SnHgS2 (P-1), (100) surface, 3.7 Å film by LDA => specific surface energy 0.40 J/m2
Fe2CoGe (F-43m), (110) surface, 4.0 Å film by PBEsol => specific surface energy 2.16 J/m2
ZnMg₂O₃ (P4/nmm, #129), (001)-oriented surface, film thickness 12.7 Å by MS1 (remark: doubtful: it includes the strain energy of another functional's geometry) => specific surface energy 0.60 J/m2
Cu₁₃Pt₂ (P1̄, #2), (010)-oriented surface, film thickness 10.7 Å by r2SCAN => specific surface energy 1.97 J/m2
SrHN (Cmcm, #63), (110)-oriented surface, film thickness 12.0 Å by HISS (remark: doubtful: it includes the strain energy of another functional's geometry) => specific surface energy 0.52 J/m2
SnSi₃C (Imm2, #44), (010)-oriented surface, film thickness 7.5 Å by r2SCAN+SOC => specific surface energy 1.53 J/m2
Pt₂ZrMg₃ (Pmc2₁, #26), (110)-oriented surface, film thickness 11.2 Å by PET-OMat-S (machine-learned potential) => specific surface energy 1.27 J/m2
AgLa₂Si (P2₁/m, #11), (010)-oriented surface, film thickness 4.4 Å by r2SCAN => specific surface energy 0.83 J/m2
scheelite VScO₄, (101)-oriented surface, film thickness 13.2 Å by PBEsol => specific surface energy 0.83 J/m2
GaRu₅Ti₄ (P4/mmm, #123), (110)-oriented surface, film thickness 8.6 Å by HSE06 (remark: doubtful: it includes the strain energy of another functional's geometry) => specific surface energy 2.89 J/m2
Co₅Ge₃ (P6₃/mcm, #193), (101̄1)-oriented surface, film thickness 5.6 Å by PET-OMat-S (machine-learned potential) => specific surface energy 1.54 J/m2
HfCoAl2 (Cmcm), (001) surface, 6.6 Å film by r2SCAN => specific surface energy 2.23 J/m2
Al₂InAs₃ (Cc, #9), (010)-oriented surface, film thickness 18.5 Å by r2SCAN => specific surface energy 0.73 J/m2
PtMo₄Ta₅ (P4/mmm, #123), (101)-oriented surface, film thickness 6.3 Å by PET-MAD-S 1.6 (machine-learned potential) => specific surface energy 3.24 J/m2
B2 CdLu, (110)-oriented surface, film thickness 10.2 Å by HSE06 (remark: doubtful: it includes the strain energy of another functional's geometry) => specific surface energy 1.13 J/m2
TiSiO₄ (P4̄2₁m, #113), (001)-oriented surface, film thickness 11.4 Å by revTPSS (remark: doubtful: it includes the strain energy of another functional's geometry) => specific surface energy 2.22 J/m2
Sn₂Ga₂In₃ (C2/m, #12), (110)-oriented surface, film thickness 9.1 Å by OFR2 (remark: doubtful: it includes the strain energy of another functional's geometry) => specific surface energy 0.40 J/m2
NbRhO₄ (P2/c, #13), (001)-oriented surface, film thickness 10.2 Å by MACE-MPA-0 (machine-learned potential) => specific surface energy 0.99 J/m2
SnPd₂Sc (P6₃/mmc, #194), (101̄0)-oriented surface, film thickness 7.7 Å by HSE06 (remark: doubtful: it includes the strain energy of another functional's geometry) => specific surface energy 1.57 J/m2
BaAs2P (C2/m), (001) surface, 13.5 Å film by r2SCAN+SOC (remark: doubtful: it includes the strain energy of another functional's geometry) => specific surface energy 0.66 J/m2
Al₃CuNi (R3m, #160), (112̄0)-oriented surface, film thickness 6.9 Å by r2SCAN+rVV10 => specific surface energy 1.63 J/m2
CuRuNb (I4mm, #107), (110)-oriented surface, film thickness 9.1 Å by HSE06 (remark: doubtful: it includes the strain energy of another functional's geometry) => specific surface energy 2.32 J/m2
LiNa₂PSe₄ (I4̄, #82), (100)-oriented surface, film thickness 10.7 Å by PBEsol+D3(BJ) (remark: doubtful: it includes the strain energy of another functional's geometry) => specific surface energy 0.42 J/m2
RbAlS2 (Ama2), (110) surface, 13.1 Å film by r2SCAN => specific surface energy 0.58 J/m2